First-principles data

Formula  Symmetry  observed  Method  Remark  Bulk modulus B_0 [GPa]
CdRuNiPb  F-43m  -  SevenNet-0 (machine-learned potential)  -  127
NiAgCu3  R3m  -  GGA-PBEsol  -  164
HfWCS  P-6m2  -  GGA-PBEsol  -  211
YLaAl2Si2  P-3m1  -  GGA-PBEsol  -  85
RuPt4  R-3m  -  MACE-MPA-0 (machine-learned potential)  -  272
Ba2HFI2  P-4m2  -  GGA-PBEsol  -  32
CuAu-type CuInS2  -  CuInS2 (chalcopyrite, I-42d): bulk modulus 71.1 GPa  GGA-PBEsol  -  77
Ga2Al3P3As2  Imm2  -  PET-OMAD-S (machine-learned potential)  -  75
La3BiAs2  Immm  -  GGA-PBEsol  -  64
VAuGa  P-62m  -  GGA-PBEsol  not the ground state  142
Hf3NbC2N2  Pmm2  -  MACE-MPA-0 (machine-learned potential)  -  282
In7As2Sb5  R3m  -  MACE-MPA-0+D3(BJ) (machine-learned potential)  -  47
V5Pd  Cmmm  -  GGA-PBEsol  -  207
KHI2  I4/mcm  -  PET-OMat-S (machine-learned potential)  -  9
Zr3Co6Al2In  Immm  -  GGA-PBEsol  -  175
Cs2AuH5  I4mm  -  PBEsol+D3  -  14
Ta2Ru3IrAl2  P4mm  -  MACE-MPA-0 (machine-learned potential)  -  261
CaNi4AsP2  P4/mmm  -  HSE  -  144
CoNiAg4  P4/mmm  -  GGA-PBEsol  -  144
TiIrCoGe  I-4m2  -  SG4  -  237
MgCuPdAu  Pmmm  -  GGA-PBEsol  -  139
CoZn3Te4  P-42m  -  r²SCAN  -  50
BeZn2CdTe4  Pm  -  PET-MAD-S 1.6 (machine-learned potential)  -  47
Ga5P4Sb  R3m  -  PET-OMat-S (machine-learned potential)  -  65